Calculated properties

compound, space group, functional, remark, max. atomic moment [μB], magnetization [T], energy of the lowest non-ferromagnetic order relative to the ferromagnetic state [meV per magnetic atom]
CrV₃O₆, Ia3̄, r2SCAN+U, the magnetic order is undecided, 2.46, 0.00, -6